Calculated properties

r2SCAN meta-GGA gives SrSeO4 (space group P21/c) a mass per unit volume of 4.38 g/cm³, an E_hull (compound itself excluded from the hull) of -141 meV/atom and a cohesive energy of the solid of 4.47 eV atom⁻¹. Measurements on SrSeO4 (P21/c) find a density of 4.25 g/cm³.